Calculations on Mg3Zn2Ga4 (C2/m) with DFT (r2SCAN) yield a stiffness coefficient c44 of 22.7 GPa, a stiffness coefficient c55 of 23.8 GPa, a stiffness coefficient c66 of 21.9 GPa, a stiffness coefficient c15 of -15.7 GPa, a stiffness coefficient c25 of -8.2 GPa and a stiffness coefficient c35 of -0.9 GPa.
With r²SCAN+rVV10, we obtain for Ti₂Y₂O₅Te₂ (I4/mmm, #139) a stiffness coefficient c11 of 154 GPa, a stiffness coefficient c12 of 72.8 GPa, a stiffness coefficient c13 of 34.5 GPa, a stiffness coefficient c33 of 53.0 GPa, a stiffness coefficient c44 of 24.0 GPa and a stiffness coefficient c66 of 84.5 GPa.
With DFT (r2SCAN), we obtain for Mg₈ScY₂ (C2/m, #12) a stiffness coefficient c46 of 5.8 GPa.
Calculations on 12R-PbI2 (R-3m) with r²SCAN+rVV10 yield a stiffness coefficient c11 of 26.5 GPa, a stiffness coefficient c12 of 10.2 GPa, a stiffness coefficient c13 of 9.3 GPa, a stiffness coefficient c33 of 19.4 GPa, a stiffness coefficient c44 of 6.3 GPa and a stiffness coefficient c14 of -1.8 GPa.
With DFT (r2SCAN), we obtain for La₄CNF₂ (P2/m, #10) a stiffness coefficient c44 of 53.3 GPa, a stiffness coefficient c55 of 52.6 GPa, a stiffness coefficient c66 of 51.3 GPa, a stiffness coefficient c15 of -15.2 GPa, a stiffness coefficient c25 of 14.7 GPa and a stiffness coefficient c35 of 0.0 GPa.
Calculations on Al₂ZnTe₂Se₂ (C2, #5) with r²SCAN+rVV10 yield a stiffness coefficient c11 of 92.3 GPa, a stiffness coefficient c12 of 33.0 GPa, a stiffness coefficient c13 of 12.4 GPa, a stiffness coefficient c22 of 60.0 GPa, a stiffness coefficient c23 of 31.9 GPa and a stiffness coefficient c33 of 71.3 GPa.
Calculations on MoIr7 (Fm-3m) with DFT (r2SCAN) yield a stiffness coefficient c11 of 619 GPa, a stiffness coefficient c12 of 244 GPa and a stiffness coefficient c44 of 282 GPa.
Calculations on Pd₃Ca₃Ge₂ (Pnma, #62) with DFT (r2SCAN) yield a stiffness coefficient c11 of 98.5 GPa, a stiffness coefficient c12 of 52.1 GPa, a stiffness coefficient c13 of 47.6 GPa, a stiffness coefficient c22 of 117 GPa, a stiffness coefficient c23 of 53.7 GPa and a stiffness coefficient c33 of 84.6 GPa.
With DFT (r2SCAN), we obtain for manganese dicyanamide (MnC₄N₆) a stiffness coefficient c44 of 14.8 GPa, a stiffness coefficient c55 of 0.0 GPa and a stiffness coefficient c66 of 14.7 GPa.
With DFT (r2SCAN), we obtain for RhAg₂CaF₈ (P2/m, #10) a stiffness coefficient c11 of 31.8 GPa, a stiffness coefficient c12 of 39.1 GPa, a stiffness coefficient c13 of 24.9 GPa, a stiffness coefficient c22 of 120 GPa, a stiffness coefficient c23 of 43.0 GPa and a stiffness coefficient c33 of 80.9 GPa.
With DFT (r2SCAN), we obtain for Sn₂AgCa₈ (C2/m, #12) a stiffness coefficient c44 of 24.7 GPa, a stiffness coefficient c55 of 8.9 GPa, a stiffness coefficient c66 of 28.3 GPa, a stiffness coefficient c15 of -7.3 GPa, a stiffness coefficient c25 of 2.4 GPa and a stiffness coefficient c35 of -2.2 GPa.
With DFT (r2SCAN), we obtain for Sn₃Zn₂O₈ (C2/m, #12) (remark: elastically unstable) a stiffness coefficient c46 of -36.4 GPa.
With r²SCAN+rVV10, we obtain for NaSCN·2H₂O (P-1, #2) a stiffness coefficient c44 of 7.5 GPa, a stiffness coefficient c55 of 6.0 GPa, a stiffness coefficient c66 of 4.8 GPa, a stiffness coefficient c14 of 0.4 GPa, a stiffness coefficient c15 of -0.4 GPa and a stiffness coefficient c16 of -0.8 GPa.
Calculations on SnGaPt₂Sr (P2₁/m, #11) with DFT (r2SCAN) (remark: elastically unstable) yield a stiffness coefficient c44 of 26.2 GPa, a stiffness coefficient c55 of 24.5 GPa, a stiffness coefficient c66 of -1.4 GPa, a stiffness coefficient c15 of 7.7 GPa, a stiffness coefficient c25 of -2.5 GPa and a stiffness coefficient c35 of 4.3 GPa.
Calculations on PdRhCa₂N (P4/mmm, #123) with DFT (r2SCAN) yield a stiffness coefficient c11 of 128 GPa, a stiffness coefficient c12 of 25.6 GPa, a stiffness coefficient c13 of 56.2 GPa, a stiffness coefficient c33 of 358 GPa, a stiffness coefficient c44 of 28.0 GPa and a stiffness coefficient c66 of 10.6 GPa.
Calculations on MgAg₂CaF₆ (P2₁/c, #14) with DFT (r2SCAN) yield a stiffness coefficient c46 of 4.4 GPa.
With DFT (r2SCAN), we obtain for VBiSrO₅ (P-1, #2) a stiffness coefficient c11 of 75.5 GPa, a stiffness coefficient c12 of 22.9 GPa, a stiffness coefficient c13 of 24.7 GPa, a stiffness coefficient c22 of 96.4 GPa, a stiffness coefficient c23 of 15.3 GPa and a stiffness coefficient c33 of 98.9 GPa.
With r²SCAN+rVV10, we obtain for C₁₀H₁₁NO₂ (P-1, #2) a stiffness coefficient c24 of 2.0 GPa, a stiffness coefficient c25 of 2.9 GPa, a stiffness coefficient c26 of 0.5 GPa, a stiffness coefficient c34 of 0.7 GPa, a stiffness coefficient c35 of -5.8 GPa and a stiffness coefficient c36 of 5.5 GPa.
Calculations on SnZn₅Rh₆ (Cmmm, #65) with DFT (r2SCAN) yield a stiffness coefficient c44 of 108 GPa, a stiffness coefficient c55 of 109 GPa and a stiffness coefficient c66 of 59.8 GPa.
With DFT (r2SCAN), we obtain for Mg₂Y₃Sb₃O₁₄ (R-3m, #166) a stiffness coefficient c11 of 306 GPa, a stiffness coefficient c12 of 101 GPa, a stiffness coefficient c13 of 110 GPa, a stiffness coefficient c33 of 308 GPa, a stiffness coefficient c44 of 110 GPa and a stiffness coefficient c14 of -6.8 GPa.
With r²SCAN+U, we obtain for Ni2FeNbO6 (R3) a stiffness coefficient c15 of -1.4 GPa.
With DFT (r2SCAN), we obtain for InAu₄Y₅ (P4/mmm, #123) a stiffness coefficient c11 of 123 GPa, a stiffness coefficient c12 of 66.6 GPa, a stiffness coefficient c13 of 68.0 GPa, a stiffness coefficient c33 of 116 GPa, a stiffness coefficient c44 of 37.6 GPa and a stiffness coefficient c66 of 37.7 GPa.
Calculations on IrEr₇I₁₂ (R-3, #148) with r²SCAN+rVV10 yield a stiffness coefficient c11 of 46.2 GPa, a stiffness coefficient c12 of 13.4 GPa, a stiffness coefficient c13 of 11.3 GPa, a stiffness coefficient c33 of 40.0 GPa, a stiffness coefficient c44 of 14.3 GPa and a stiffness coefficient c14 of 3.0 GPa.
With DFT (r2SCAN), we obtain for Ac₂LaRb₃O₆ (C2/m, #12) a stiffness coefficient c44 of 21.6 GPa, a stiffness coefficient c55 of 21.6 GPa, a stiffness coefficient c66 of 46.3 GPa, a stiffness coefficient c15 of -0.8 GPa, a stiffness coefficient c25 of 0.6 GPa and a stiffness coefficient c35 of -0.1 GPa.
With r²SCAN+rVV10, we obtain for BiIn (P4/nmm, #129) a stiffness coefficient c11 of 65.1 GPa, a stiffness coefficient c12 of 31.7 GPa, a stiffness coefficient c13 of 29.5 GPa, a stiffness coefficient c33 of 35.7 GPa, a stiffness coefficient c44 of 25.0 GPa and a stiffness coefficient c66 of 18.7 GPa.
Calculations on Pd₁₃V₂ (P-1, #2) with DFT (r2SCAN) yield a stiffness coefficient c45 of 7.4 GPa, a stiffness coefficient c46 of 12.9 GPa and a stiffness coefficient c56 of -9.4 GPa.
With DFT (r2SCAN), we obtain for Nb3AsS3 (P63/m) a stiffness coefficient c11 of 143 GPa, a stiffness coefficient c12 of 46.5 GPa, a stiffness coefficient c13 of 71.7 GPa, a stiffness coefficient c33 of 194 GPa and a stiffness coefficient c44 of 69.8 GPa.
With DFT (r2SCAN), we obtain for HfTi5Rh6 (Immm) a stiffness coefficient c44 of 64.2 GPa, a stiffness coefficient c55 of 95.1 GPa and a stiffness coefficient c66 of 60.4 GPa.
Calculations on Co₃FeYB (P6/mmm, #191) with DFT (r2SCAN) yield a stiffness coefficient c11 of 199 GPa, a stiffness coefficient c12 of 165 GPa, a stiffness coefficient c13 of 102 GPa, a stiffness coefficient c33 of 327 GPa and a stiffness coefficient c44 of 79.4 GPa.
With DFT (r2SCAN), we obtain for Sc₆As₃SeS₂ (C2/m, #12) a stiffness coefficient c11 of 203 GPa, a stiffness coefficient c12 of 36.1 GPa, a stiffness coefficient c13 of 38.1 GPa, a stiffness coefficient c22 of 174 GPa, a stiffness coefficient c23 of 71.2 GPa and a stiffness coefficient c33 of 169 GPa.
Calculations on BaMg11Ag (C2/m) with DFT (r2SCAN) yield a stiffness coefficient c11 of 63.9 GPa, a stiffness coefficient c12 of 21.0 GPa, a stiffness coefficient c13 of 22.9 GPa, a stiffness coefficient c22 of 65.5 GPa, a stiffness coefficient c23 of 26.9 GPa and a stiffness coefficient c33 of 60.9 GPa.
Calculations on Sr2CoO3Cl (P21/m) with r²SCAN+U yield a stiffness coefficient c11 of 102 GPa, a stiffness coefficient c12 of 89.9 GPa, a stiffness coefficient c13 of 44.9 GPa, a stiffness coefficient c22 of 147 GPa, a stiffness coefficient c23 of 39.7 GPa and a stiffness coefficient c33 of 79.8 GPa.